Calculated properties

r2SCAN meta-GGA run on amorphous In-Ga-Zn oxide (In:Ga:Zn = 4:1:1), In atom (bonded to 5 O; 3.30 Å from the defect) at interstitial H (charge -1; as H on metal; nearest metals Zn at 1.7 Å, In at 1.8 Å, Ga at 2.8 Å, In at 3.3 Å and In at 3.4 Å) (remark: not checked against measurements; a learned potential made the glass; usually not the lowest form at this charge; without the cell's charged background, about 0.2 eV higher per unit of positive charge; with the core hole its sign may differ) finished: In 1s binding energy shift in the initial-state approximation, relative to the In mean in the pristine film = -0.28 eV, In 1s BE shift (initial state only, same atom, defective minus pristine) = 0.15 eV
r2SCAN meta-GGA run on reduced-density amorphous InGaZnO4 (ρ = 4.75 g cm⁻³), In atom (bonded to 4 O and 1 H; to 5 O without the defect; 1.89 Å from the defect) at two interstitial H from a split H2 (charge 0; as one H on metal and a hydroxyl; the metals nearest to either H are Zn at 1.9 Å, In at 1.9 Å, Ga at 2.4 Å, In at 2.5 Å and Zn at 3.2 Å) (remark: not checked against measurements; a learned potential made the glass; with the core hole its sign may differ) finished: In 1s binding energy shift in the initial-state approximation, relative to the In mean in the pristine film = 0.37 eV, In 1s BE shift (initial state only, same atom, defective minus pristine) = 0.03 eV
r2SCAN meta-GGA run on a-InZnO (In:Zn = 5:1), In atom (bonded to 5 O; 3.44 Å from the defect) at interstitial H (charge -1; as H on metal; nearest metals Zn at 1.7 Å, In at 2.0 Å, Zn at 2.5 Å, Zn at 3.2 Å and In at 3.3 Å) (remark: not checked against measurements; a learned potential made the glass; usually not the lowest form at this charge; without the cell's charged background, about 0.2 eV higher per unit of positive charge; with the core hole its sign may differ) finished: In 1s binding energy shift in the initial-state approximation, relative to the In mean in the pristine film = -0.16 eV, In 1s BE shift (initial state only, same atom, defective minus pristine) = 0.08 eV
r2SCAN meta-GGA run on a-InGaO (In:Ga = 2:1), In atom (bonded to 6 O; 3.92 Å from the defect) at an O vacancy holding two H (charge 0; as two H on metals; the missing O was bonded to 1 In and 2 Ga; nearest metals Ga at 2.0 Å, Ga at 2.1 Å, In at 2.4 Å, In at 2.9 Å and Ga at 3.6 Å) (remark: not checked against measurements; a learned potential made the glass; with the core hole its sign may differ) finished: In 1s binding energy shift in the initial-state approximation, relative to the In mean in the pristine film = -0.14 eV, In 1s BE shift (initial state only, same atom, defective minus pristine) = -0.02 eV